Simulation summary

Al2GaAs2P in Cm, monoclinic, uniaxial strain ∥ [100]: +3.6%, transverse dimensions constant | HSE06@PBE | calculated bandgap 1.95 eV
TiMoRu2 in P4/mmm | PET-OMAD-S (machine-learned potential) | C44 116.9 GPa
AlGaSb2 in R3m, rhombohedral | HSE06 hybrid DFT | calculated bandgap 1.04 eV
NiZr3Si4 in Pm, monoclinic | AM05 | formation energy -0.73 eV/atom
MnFe3Pt4 in I4/mmm | PET-OMat-S (machine-learned potential) (remark: not the ground state) | min. optical phonon freq. at Γ (imag. as negative) 67.36 cm-1
SnMn2W in Fm-3m, cubic | DFT-LDA (remark: doubtful) | electronic DOS in a window of about ±0.2 eV centered on the Fermi energy 0.343 states/eV per atom
Zn4SSe2Te in P3m1, trigonal, biaxial ε_∥ = +1.6%, (0001) plane | GW (G0W0@PBE) | calculated minimum direct energy gap 1.237 eV
FeTe, sheet | GGA-PBEsol (remark: doubtful) | electron work function 4.35 eV